Calculated properties

## clean Cu(111), surface Cu atom (bonded to 9 Cu, and to Ta of the adsorbate; level with the adsorbate-free surface's top heavy atom) beside intact adsorbed TaF5, adsorbed at an areal density of 1.14/nm²
RPBE ΔSCF on r²SCAN+rVV10 geometries results
remark: its lab check passed, but had no case like this
Cu 2p3/2 core-electron binding energy (CEBE) from E<sub>F</sub> on a scale anchored to one measured line: 932.78 eV
ΔE<sub>B</sub>(Cu 2p3/2) relative to the substrate line: -0.03 eV